Crystal, System, Method, Remark, "Infrared intensity (per cell, field normal to the surface) [km/mol]"
"SiO2 (amorphous, surface OH: 4.1 nm⁻²)", "band of the antisymmetric deformation of CH3 bonded to N (mixed with the antisymmetric deformation of CH3 bonded to C; 5 modes per cell) at the reacting site before the step O-H* + O-Hf(NEtMe)3* → (O)2Hf(NEtMe)2* + HNEtMe (earlier: Hf(NEtMe)4 binds at O-H and loses NEtMe as HNEtMe), 1.5 nm² surface cell", r2SCAN+rVV10, "not checked against measurements; one small patch, and a learned potential made the glass", 7.3
otherwise H-passivated Si(001)-(2×1) surface, "band of the umbrella of GeH3 bonded to Ge (one mode per cell) at the reacting site before the step GeH3* → GeH* + H2(g) (at the two atoms of one dimer (Ge-GeH3 and Ge-H)), 2.4 nm² surface cell", r2SCAN+rVV10, "not checked against measurements; this method's intensities are noisy on Si and Ge, and weak ones by twofold or more", 110